Calculated properties

- Ga<sub>3</sub>AlPAs<sub>3</sub> [R3m, No. 160], 2 GPa: LAK calculated minimum direct energy gap 1.935 eV
- zinc blende BeTe: PBEsol calculated minimum direct energy gap 3.588 eV [expt.: smallest direct gap 4.1 eV (298 K)]
- KMg<sub>2</sub>Cd<sub>2</sub>P<sub>3</sub> (potassium magnesium cadmium phosphide) [R-3m, No. 166]: r²SCAN0 calculated minimum direct energy gap 2.364 eV
- Cs3Rb2AuSb2 [R-3m]: HSE06 calculated minimum direct energy gap 1.883 eV